Simulation summary

tetragonal SrC2 [I4/mmm], (110) surface, 14.6 Å film
functional: GGA-PBE
electron affinity (EA): 2.93 eV

ZrHf₃O₈ [Pmmm], neutral V_{O} (site 4 of 4), simulation box of 24 atoms
functional: GGA-PBEsol
mean outward NN displacement Δr around the defect: 0.014 Å
maximum host-atom displacement Δr_max: 0.120 Å